Computed values

Task: estimate the transition-state theory on ωB97M-V//r²SCAN+rVV10 with a CCSD(T) cluster correction result for the etch step (*O)SiF3 + HCl(g) + H2O(g) → *OH + H2O(g) + SiClF3(g) (HCl breaking the last Si-O back bond, with H2O as the proton's relay; once the site has reacted with 2 HF) on amorphous SiO2 with 4.1 OH per nm² (at a site where one Si atom starts bonded to F at 1.56, F at 1.57, F at 1.57, O at 1.60 Å, 1.45 nm² cell) (remark: r2SCAN+rVV10 missed its lab check on barriers; one patch of a glass that a learned potential made; one site of one small amorphous model; the products lie above the transition state; the surface is metastable, as it has a lower form).
Answer: log10(k/s⁻¹) from the adsorbed state at 25 °C -6.8, log10(k/s⁻¹) from the adsorbed state at 250 °C 1.2 and log10(k/s⁻¹) from the adsorbed state at 600 °C 5.4